First-principles data

GGA-PBE gives a (101̄0)-oriented surface of rhombohedral TaYC₂ [No. 166] (film 5.6 angstroms in thickness) a work function of 3.82 eV.
GGA-PBE gives InGa3P2Sb2 [Fmm2] (remark: doubtful: it includes the strain energy of another functional's geometry) an energy of mixing from Ga2PSb and In2PSb in the P-4m2 structure of 8.036 meV/atom.